Compound & Case & Functional & Remark & Result \\
\hline
NH2 adsorbed on fluorinated anatase TiO2(101), with 5.2 terminal F and 5.2 bridging F per nm² & coverage 0.86 per nm², intact & HSE06-D3//r2SCAN+rVV10 & not checked against measurements & adsorption energy (negative if bound) -0.40 eV \\
clean amorphous InGaZnO$_{4}$ with adsorbed SiH$_{2}$Cl$_{2}$ & adsorbed as the whole molecule, 0.86 per square nanometre & rev-vdW-DF2//r2SCAN+rVV10 & not checked against measurements; one small patch, and a learned potential made the glass; at best metastable, as a reacted form is lower in r2SCAN+rVV10 & adsorption energy (negative if bound) -0.79 eV \\
AlEt3 adsorbed on Si0.5Ge0.5(100), with OH on each dimer's Si and H on its Ge, on alternate sides of the row & adsorbed as the whole molecule, 0.82 per square nanometre & HSE06-D3//r2SCAN+rVV10 & not checked against measurements; one random arrangement of the alloy; counts from the monomer, though the vapour can be largely dimers; at best metastable, as a reacted form is lower in r2SCAN+rVV10 & adsorption energy (negative if bound) -1.57 eV \\
MoOCl$_{3}$ adsorbate on the silicon-terminated (112) face of tetragonal-phase MoSi$_{2}$ & - & optB88-vdW//rev-vdW-DF2 & the same calculation in rev-vdW-DF2 missed its lab check; some starts fell apart, so it may be short-lived & adsorption energy (negative if bound) -3.08 eV; formation energy (against Mo(s), HCl(g), H2O(g) and H2(g)) -3.83 eV \\